* TlMgAlI2Br4 (C2): r2SCAN formation enthalpy -1.3 eV per atom
* monoclinic ordered LaAlSe₁.₅S₀.₅ (Cm, No. 8): BEEF-vdW formation enthalpy -1.4 eV per atom
* tetragonal In2 Pt2 Sr1 (I4/mmm, No. 139): MS-B86bl formation enthalpy -0.7 eV per atom
* rhombohedral Ba1 Ge1 N1 (R-3m, No. 166): PBEsol formation enthalpy 0.2 eV per atom
* orthorhombic K1 Li1 O1 (Cmce, No. 64): PBEsol formation enthalpy -1.5 eV per atom
* triclinic Cu1 F6 Ge1 (P-1, No. 2): r2SCAN formation enthalpy -2.3 eV per atom
* hexagonal Al1 Sn1 Zn1 (P6₃mc, No. 186): r2SCAN formation enthalpy 0.2 eV per atom
* rhombohedral C6 Mg1 N6 O6 Pb2 (R-3, No. 148): HSE06 formation enthalpy -0.8 eV per atom
* BeCdGe2Sb4 (I-4): HSE06 formation enthalpy 0.0 eV per atom
* trigonal F6 Li1 Os1 (P312, No. 149): BLYP (remark: doubtful: it includes the strain energy of another functional's geometry) formation enthalpy -2.3 eV per atom
* monoclinic Hf2 Pt1 S2 Se2 Te2 (Cm, No. 8): r²SCAN+rVV10 (remark: doubtful: it includes the strain energy of another functional's geometry) formation enthalpy -1.1 eV per atom
* monoclinic Ag1 Li1 O4 Th1 Tl2 (Cm, No. 8): r2SCAN formation enthalpy -1.9 eV per atom
* rhombohedral ordered Zn₀.₂₅Cd₀.₇₅Te (R3m, No. 160): PET-OMAD-S+D3(BJ) (machine-learned potential) formation enthalpy -0.3 eV per atom
* orthorhombic Pd4 Sn1 (Cmmm, No. 65): r2SCAN formation enthalpy -0.3 eV per atom
* CaF2-type CoSi₂: SCAN+rVV10 formation enthalpy -0.4 eV per atom [measured: formation enthalpy -103 kJ/mol]
* Au3In4 (Cmmm): OFR2 (remark: doubtful: it includes the strain energy of another functional's geometry) formation enthalpy -0.2 eV per atom